| crystal | space group | theory | result |
|---|---|---|---|
| Cr3GeC2 | No. 194 | r2SCAN meta-GGA | mean Cr Bader volume 8.7 Å3; mean Ge Bader volume 18.6 Å3; mean C Bader volume 10.3 Å3 |
| Pd4TiZrHfAs4 | No. 6 | r2SCAN meta-GGA | mean Hf Bader volume 13.7 Å3; mean Zr Bader volume 13.8 Å3; mean Ti Bader volume 10.7 Å3; mean Pd Bader volume 18.0 Å3; mean As Bader volume 20.7 Å3 |
| double perovskite NbEuBa2O6 | No. 225 | r2SCAN meta-GGA | mean Ba Bader volume 23.6 Å3; mean Eu Bader volume 14.2 Å3; mean Nb Bader volume 8.7 Å3; mean O Bader volume 14.2 Å3 |
| SnLuLi | No. 186 | r2SCAN meta-GGA | mean Li Bader volume 3.5 Å3; mean Lu Bader volume 18.0 Å3; mean Sn Bader volume 43.9 Å3 |
| Ti3Mn5Ca7SrO22 | No. 1 | r²SCAN+U | mean Sr Bader volume 15.5 Å3; mean Ca Bader volume 11.7 Å3; mean Mn Bader volume 8.4 Å3; mean Ti Bader volume 7.2 Å3; mean O Bader volume 13.0 Å3 |
| CaNiO5As | No. 19 | r²SCAN+U | mean Ca Bader volume 12.0 Å3; mean Ni Bader volume 7.6 Å3; mean As Bader volume 7.4 Å3; mean O Bader volume 13.4 Å3 |
| Bi4Sc2Sr3 | No. 12 | r²SCAN+rVV10 | mean Sr Bader volume 22.3 Å3; mean Sc Bader volume 14.7 Å3; mean Bi Bader volume 55.0 Å3 |
| Mg2PuCe6 | No. 12 | r2SCAN meta-GGA | mean Ce Bader volume 29.5 Å3; mean Pu Bader volume 21.4 Å3; mean Mg Bader volume 26.5 Å3 |
| NbCu2NaS4 | No. 40 | r2SCAN meta-GGA | mean Na Bader volume 11.0 Å3; mean Cu Bader volume 13.8 Å3; mean Nb Bader volume 13.9 Å3; mean S Bader volume 32.7 Å3 |
| Zr2PtSi2 | C2/m | r2SCAN meta-GGA | mean Zr Bader volume 14.7 Å3; mean Pt Bader volume 22.2 Å3; mean Si Bader volume 17.0 Å3 |
| EuCuO2 | R-3m | r²SCAN+U | mean Eu Bader volume 15.8 Å3; mean Cu Bader volume 20.4 Å3; mean O Bader volume 14.6 Å3 |
| FeMnNiSe3 | No. 11 | r²SCAN+rVV10 | mean Ni Bader volume 11.8 Å3; mean Mn Bader volume 11.3 Å3; mean Fe Bader volume 12.3 Å3; mean Se Bader volume 27.7 Å3 |
| Rh4CaO8 | No. 166 | r2SCAN meta-GGA | mean Ca Bader volume 12.5 Å3; mean Rh Bader volume 11.9 Å3; mean O Bader volume 13.5 Å3 |
| CdK2PH | No. 11 | r2SCAN meta-GGA | mean K Bader volume 22.8 Å3; mean Cd Bader volume 21.6 Å3; mean P Bader volume 37.1 Å3; mean H Bader volume 16.7 Å3 |
| ordered Ge0.5Si0.5 | No. 12 | r2SCAN meta-GGA | mean Ge Bader volume 23.6 Å3; mean Si Bader volume 20.1 Å3 |
| Sc2AgAu4Al | R-3m | r2SCAN meta-GGA | mean Sc Bader volume 10.4 Å3; mean Ag Bader volume 17.7 Å3; mean Au Bader volume 23.9 Å3; mean Al Bader volume 8.4 Å3 |